Calculated properties

According to LDA, Ca6O2SiSn (#225) (remark: doubtful: it includes the strain energy of another functional's geometry) has an energy of mixing from Ca3SiO and Ca3SnO in the Imma structure of 5.346 meV/atom.